Simulation summary

Crystal, Symmetry, Case, experimental value, Theory, Remark, Result
AgScTe2 (silver scandium telluride), R-3m, "temperature: 600, bands: hse06, carriers: electrons, doping: 19", -, derived from strained cells' stresses (r2SCAN+rVV10), -, compressional wave speed cL 3.6 km/s
Pt2Ge, I4/mmm, -, -, PBEsol, -, E_f -0.40 eV per atom
TlRbSb2Te4, C2, -, -, r2SCAN+rVV10, -, lowest optical phonon frequency 11 1/cm; ω_max(Γ) with LO–TO splitting 170 1/cm
K2SrNb2O7, I4/mmm, -, -, "a calculation of effective masses (r2SCAN on HSE06's structure, without spin-orbit coupling)", or more, maximum directional electron effective mass 50 m_e; maximum eigenvalue of the hole effective-mass tensor 50 m_e
ReO2F, P4/mmm, -, -, r2SCAN+rVV10, -, ρ 7.05 g/cm³; formation energy ΔEcp relative to the most competing phases 100 meV per atom; cohesive energy Ec 5.48 eV per atom; total DOS at the Fermi energy 0.29 per eV per atom
Ba2CaF6 (barium calcium fluoride), I4/mmm, -, -, "r2SCAN, of the electrons alone, at long wavelengths", -, index of refraction (n) 1.505; birefringence δ 0.008
In4GeSiS4, P2_1/m, -, -, HSE06, -, net spin moment 0.00 μB/atom
ZrAl3SiC4, P3m1, -, -, r2SCAN, -, ρ 4.03 g/cm³; formation energy ΔEcp relative to the most competing phases 91 meV per atom; cohesive energy Ec 6.07 eV per atom; total DOS at the Fermi energy 0.11 per eV per atom
CsLiZrS3 (cesium lithium zirconium sulfide), Cmcm, -, -, r2SCAN, -, E_f -1.74 eV per atom
Ti2Ni3Ge (titanium nickel germanide), P6_3/mmc, -, -, r2SCAN, -, largest atomic magnetic moment 0.65 μ_B; μ_0M_s 0.28 T; magnitude of the spin polarisation P at the Fermi energy 51 %; energy gain of the FM state over the most stable alternative spin configuration 13 meV per magnetic atom
KAsS2, Cc, -, -, HSE06, -, computed Eg^dir 2.81 eV
Hf2NiP (hafnium nickel phosphide), P2_1/m, -, -, r2SCAN, -, E_f -1.04 eV per atom
RbAlTe2, I4/mcm, -, -, r2SCAN+rVV10, -, net spin moment 0.00 μB/atom
GeSe (germanium monoselenide), Cmc2_1, -, GeSe (Pnma): refractive index = 4.25 (at 589 nm), "an independent-particle absorption spectrum (r2SCAN+rVV10, shifted to HSE06's gap)", -, Δn at 589 nm 0.353; index of refraction at 589 nm 4.38; computed absorption onset relative to the band gap 0.46 eV
Cs2Ti2O5, C2/m, -, -, the Bethe-Salpeter equation (on r2SCAN's bands), -, "total oscillator strength of the first bright excitonic transition 0.14 per nm³; singlet–triplet energy gap ΔEST 40.4 meV; f_osc (first bright exciton, optimal polarization) 0.4 per nm³; Bethe-Salpeter binding energy Eb of the first singlet exciton 1.443 eV; splitting between the lowest singlet and the lowest bright exciton 0.000 meV; E(first non-dark singlet) − E(S1) 0.000 meV"
ordered Zr0.5Ti0.5N, R-3m, -, -, PBEsol, -, logarithmic average phonon frequency ω_log 32.6 meV; intrinsic London penetration depth 34 nm; coherence length ξ of the defect-free superconductor 69 nm; superconducting gap anisotropy on the Fermi surface 40 %; λ × mean-squared phonon energy 1153 meV²
Na2CdGeO4, Pmn21, -, -, r2SCAN, -, average volume per atom 14.4 A^3/atom
CsReO4, Pnma, -, -, r2SCAN, -, computed Eg^dir 4.97 eV
Tl2HgBr4, P21, -, -, r2SCAN+rVV10, -, average volume per atom 33.8 A^3/atom
TlNbS3 (thallium niobium sulfide), Pnma, -, -, r2SCAN+rVV10, -, ρ 5.71 g/cm³; formation energy ΔEcp relative to the most competing phases 1 meV per atom; cohesive energy Ec 4.59 eV per atom
intermetallic LiLu2Pd3, P4/mmm, "wavelength: 633, thickness: 10", -, PBEsol, -, minimum ħω_p over polarizations 4.93 eV; R(633 nm) 58 %; localised surface plasmon Q factor (−ε1/ε2) for 633 nm light 0.58; color coordinate L* 77; CIELAB red–green component 2; b* 9
Ba2PbBiO6 (barium lead bismuth oxide), Fm-3m, -, -, "r2SCAN, from the optical spectrum", -, free-carrier plasma energy 3.66 eV
Nb6MoGe3B8, P3m1, -, -, r2SCAN, -, ρ 7.55 g/cm³; formation energy ΔEcp relative to the most competing phases 37 meV per atom; cohesive energy Ec 6.49 eV per atom; total DOS at the Fermi energy 0.30 per eV per atom
intermetallic Li2Ag3, R-3m, -, -, r2SCAN, -, net spin moment 0.00 μB/atom
BaRhH3 (barium rhodium hydride), Pm-3m, -, -, PBEsol, -, ρ 7.00 g/cm³; total DOS at the Fermi energy 0.20 per eV per atom
InSiTe3, C2/m, -, -, rev-vdW-DF2, -, E_f -0.18 eV per atom
LiInO2, I41/amd, -, -, "PBE, of the electrons alone", -, index of refraction (n) 2.114; birefringence δ 0.006
Ag3Cs2BH4, R3m, -, -, r2SCAN+rVV10, -, ρ 4.35 g/cm³; formation energy ΔEcp relative to the most competing phases 98 meV per atom; cohesive energy Ec 2.85 eV per atom; total DOS at the Fermi energy 0.12 per eV per atom
BaSbS2F, Pmn2_1, -, -, r2SCAN+rVV10, -, ρ 4.59 g/cm³; formation energy ΔEcp relative to the most competing phases 43 meV per atom; cohesive energy Ec 4.37 eV per atom
SrSiN2, P2_1/c, gap: G0W0, -, "the Bethe-Salpeter equation (on r2SCAN's bands, from G0W0's gap)", -, computed energy of the lowest optically active exciton (with Eg from G0W0) 4.62 eV
KAg3S2 (potassium silver sulfide), P-3m1, -, -, r2SCAN, -, ρ 4.30 g/cm³; cohesive energy Ec 3.04 eV per atom
K2CuNbS4 (potassium copper niobium sulfide), C2, -, -, r2SCAN, -, pressure coefficient of the mean refractive index 54.09 10⁻³ per GPa; highest photoelastic stress coefficient 38.5 per TPa; maximum acousto-optic figure of merit M2 for longitudinal waves 80.28 10⁻¹⁵ s³/kg